Computed values

formula & space group & theory & cell volume per atom [Å³ per atom] \\
\hline
NaAsSeS & Cc, #9 & r2SCAN+rVV10 & 24.2 \\
cesium hexafluoronickelate(IV) & Fm-3m, #225 & r2SCAN & 19.5 \\